compound & symmetry & method & calculated widest gap in the density of states around EF [eV] & calculated energy gap between occupied and unoccupied states [eV] \\
\hline
SnGeSi & #119 & AK13 & 0.853 & 0.853 \\